Computed values

* trigonal Zr3S2Se4 (P3m1, trigonal), P on the S site (site 2 of 2), 25% P: SCAN (remark: doubtful) net spin moment of the cell 0.097 μB, largest spin moment on one atom 0.027 μB
* cubic MnCo3Se4 (P-43m, cubic), Cu on the Mn site, 1 in 4: DFT-PBEsol density of states within about 0.4 eV of the Fermi level 0.948 states/eV per atom
* tetragonal TiMoC (I4_1md, tetragonal), (110) face, 4.5 Å film: DFT-PBEsol density of states within about 0.2 eV of the Fermi level 0.735 states/eV per atom
* L10 NiFe, Si on the Fe site, 1 in 16: PET-OMat-S (machine-learned potential) substitution energy -1.14 eV
* Au5Zn2Ga2, (001) slab, about 10 Å thick (on the ordered crystal's own axes): BEEF-vdW work function 4.52 eV
* monoclinic LaCO (C2/m, monoclinic), (010) face, 5.9 Å film: DFT-PBEsol electron affinity 1.62 eV
* cubic Ni3In (Pm-3m, cubic), vanadium on the In site, 1 in 8: DFT (r2SCAN) density of states within about 0.4 eV of the Fermi level 0.717 states/eV per atom, spin polarisation near the Fermi level -45.37 %, net spin moment of the cell 5.437 μB, largest spin moment on one atom 0.539 μB
* tetragonal TiNb (P4/nmm, tetragonal): DFT (r2SCAN) volume 17.6 Å³ per atom
* tetragonal TiHfCN (P4mm, tetragonal), Zr on the Ti site (next to 5 C and 1 N), 1 in 12: DFT (r2SCAN) lattice constant a 3.153 Å, lattice constant c 13.45 Å, mean distance from the doped site to its 6 nearest neighbours 2.298 Å, change in volume per atom 1.020 %
* monoclinic Na2LaBiTe4 (P2/m, monoclinic), neutral La-on-Na antisite defect (site 2 of 2), 32-atom cell, from the pure elements: DFT (r2SCAN) (remark: doubtful) formation energy -0.38 eV
* monoclinic NbMo3S2Se6 (Cm, monoclinic), neutral S-on-Se antisite defect (site 2 of 6), 24-atom cell: rev-vdW-DF2 density of states within about 0.4 eV of the Fermi level 0.337 states/eV per atom
* Li2Tl (Cmcm): AM05 density of states within about 0.4 eV of the Fermi level 0.296 states/eV per atom
* tetragonal CoNi2Ga3 (P4/mmm, tetragonal): optPBE-vdW density of states within about 0.2 eV of the Fermi level 0.529 states/eV per atom
* Sn2S3, neutral S vacancy (4-fold site) in a sheet, 30-atom cell, S-rich: hybrid DFT (HSE06) formation energy 1.83 eV
* monoclinic Sc2CuGe2 (C2/m, monoclinic), (010) face, 4.0 Å film: DFT-PBEsol surface energy 1.67 J/m²
* tetragonal Y2IrNi (P4/mmm, tetragonal): HSEsol density of states within about 0.4 eV of the Fermi level 0.426 states/eV per atom